Calculated properties

r²SCAN gives D019 Co3Mo (space group P6_3/mmc) (biaxially strained by +1% in the (0001) plane, cell otherwise fixed) a magnetic moment per atom of 0.5 μ_B/atom.

r²SCAN predicts that Ga2MgGeN4 (space group Pmm2) has a Debye characteristic temperature from elastic data of 626.5 K.

PBEsol predicts that Mn6FeInO2 (space group Fm-3m) (-2.4% biaxial strain in the (001) plane) has a magnetic moment per atom of 1.9 μ_B/atom.

PET-OMat-S (machine-learned potential) gives cadmium chromium aluminum oxide (Cd2CrAl3O8) (space group R-3m) (remark: without LO-TO splitting) a highest phonon wavenumber at q = 0 (without LO–TO splitting) of 724 cm-1.